Simulation summary

When C8H4N2Se2 (P2_1/c, monoclinic) is calculated with rVV10 (remark: without LO-TO splitting), the maximum zone-center phonon frequency (no LO-TO splitting) is 3126 cm⁻¹.